Computed values

We ran PBE+D3(BJ) on ordered In₀.₂₅Ga₀.₇₅Se₀.₂₅S₀.₇₅ in P3m1, No. 156 (+1.6% (0001) biaxial strain) and found that its lowest zone-centre optic mode frequency (negative when imaginary) is 18.71 cm⁻¹.

We ran DFT (LDA) on ordered Ta₀.₂₅Nb₀.₇₅S₂ in R3m, No. 160 and found that its lowest zone-centre optic mode frequency (negative when imaginary) is 94.60 cm⁻¹.

We ran PET-MAD-S 1.6 (machine-learned potential) on ZrSi₃Ge₄ in P3m1, No. 156 and found that its lowest zone-centre optic mode frequency (negative when imaginary) is -38.65 cm⁻¹.

Experimentally, GaN (P63mc) has an electronic permittivity of 5.4 (wurtzite) and a refractive index of 2.33 (wurtzite, visible range). When wurtzite gallium mononitride in P6₃mc, No. 186 is calculated with DFT-PBEsol, the lowest zone-centre optic mode frequency (negative when imaginary) is 136.1 cm⁻¹, the ⟨ε∞⟩ is 5.866 and the n∞ (orientational average) is 2.422.

When a two-dimensional crystal of gallium monophosphide is calculated with DFT-PBE, the lowest zone-centre optic mode frequency (negative when imaginary) is -92.13 cm⁻¹.

We ran PET-MAD-S 1.6 (machine-learned potential) on antifluorite Li2Te in Fm-3m (+1.5% uniaxial strain along [001]) and found that its lowest zone-centre optic mode frequency (negative when imaginary) is 243.5 cm⁻¹.

When Cr3In2 in R-3m is calculated with PET-OMat-S (machine-learned potential), the lowest zone-centre optic mode frequency (negative when imaginary) is 77.87 cm⁻¹.

When wurtzite CdSe in P63mc (+1% uniaxial strain along [0001]) is calculated with DFT-PBE, the lowest zone-centre optic mode frequency (negative when imaginary) is 34.96 cm⁻¹.

We ran MACE-MPA-0 (machine-learned potential) on HfAl₂CaO₆ in I4̄2m, No. 121 and found that its lowest zone-centre optic mode frequency (negative when imaginary) is -241.4 cm⁻¹.

When ordered Ge₀.₇₅Si₀.₂₅ in P4̄m2, No. 115 (-1.5% axial strain in the [100] direction) is calculated with PET-OMat-S (machine-learned potential), the lowest zone-centre optic mode frequency (negative when imaginary) is 88.74 cm⁻¹.

When GeSc₄Te₇ in P3̄m1, No. 164 is calculated with rVV10, the lowest zone-centre optic mode frequency (negative when imaginary) is 16.21 cm⁻¹.

When TiPbO₂Se in P4/mmm, No. 123 (at the lattice parameters of PbTiO₂S) is calculated with MACE-MPA-0+D3(BJ) (machine-learned potential), the lowest zone-centre optic mode frequency (negative when imaginary) is -232.0 cm⁻¹.

When AlGaCo in F4̄3m, No. 216 is calculated with DFT (r2SCAN), the lowest zone-centre optic mode frequency (negative when imaginary) is 213.8 cm⁻¹.

When AlSc₆N₇ in C2/m, No. 12 is calculated with DFT-PBE, the lowest zone-centre optic mode frequency (negative when imaginary) is -62.77 cm⁻¹.

We ran DFT-PBE on WO3 in P4/nmm (+1% uniaxial strain along [110]) and found that its lowest zone-centre optic mode frequency (negative when imaginary) is -244.9 cm⁻¹.

We ran PBE+D3(BJ) on Mg₂PCl in R3m, No. 160 and found that its lowest zone-centre optic mode frequency (negative when imaginary) is 69.83 cm⁻¹.